First-principles data

tetragonal Ga₂SiS (space group I-42d, no. 122), (102) surface plane, slab: large; the study of adsorption in HSE06+D4 (starting from r2SCAN's structures); HSE06-D4 Ead of H: -0.26 eV
rock-salt HfN (space group Fm-3m), (100) surface; the study of adsorption in HSE06+D4 (starting from r2SCAN's structures); HSE06-D4 Ead of H: -0.71 eV
trigonal MgZnO₂ (space group P3m1, no. 156), (11-20) surface plane; the study of adsorption in HSE06+D4 (starting from r2SCAN's structures) (remark: at this coverage); HSE06-D4 Ead of H: 0.715 eV
cubic Zr₄Ni₂N (space group Fd-3m, no. 227), (111) surface plane; the study of adsorption in HSE06+D4 (starting from r2SCAN's structures) (remark: on one of two sides that nearly tie); HSE06-D4 Ead of H: -1.02 eV
trigonal Ti₂NbC₃ (space group P-3m1, no. 164), (10-12) surface plane; the study of adsorption in HSE06+D4 (starting from r2SCAN's structures); HSE06-D4 Ead of H: -0.47 eV
sulvanite-type Cu3TaS4 (space group P-43m), (100) surface; the study of adsorption in HSE06+D4 (starting from r2SCAN's structures); HSE06-D4 Ead of H: 0.90 eV
rhombohedral Ba₂YBiO₆ (space group R-3, no. 148), (11-20) surface plane; the study of adsorption in HSE06+D4 (starting from r2SCAN's structures); HSE06-D4 Ead of H: -2.13 eV
orthorhombic Zr₃AlN (space group Cmcm, no. 63), (130) surface plane; the study of adsorption in HSE06+D4 (starting from r2SCAN's structures); HSE06-D4 Ead of H: -1.39 eV
orthorhombic ScTi₃N₄ (space group Cmmm, no. 65), (201) surface plane; the study of adsorption in HSE06+D4 (starting from r2SCAN's structures); HSE06-D4 Ead of H: 0.09 eV; HSE06-D4 adsorption energy of OH: -1.10 eV; E_ads(H) − E_ads(OH) (HSE06+D4): 1.19 eV
hexagonal Nb₃AlC₂ (space group P6₃/mmc, no. 194), (10-10) surface plane; the study of adsorption in HSE06+D4 (starting from r2SCAN's structures); HSE06-D4 Ead of H: -0.74 eV; HSE06-D4 Ead of N: -1.83 eV; ΔE_H* − ΔE_N* at the HSE06-D4 level: 1.10 eV
A15 Mo₃Ga, (100) surface plane; the study of adsorption in HSE06+D4 (starting from r2SCAN's structures); HSE06-D4 Ead of H: -1.22 eV
2H-CuAlO2 (space group P63/mmc), (10-10) surface; the study of adsorption in HSE06+D4 (starting from r2SCAN's structures); HSE06-D4 Ead of H: 1.10 eV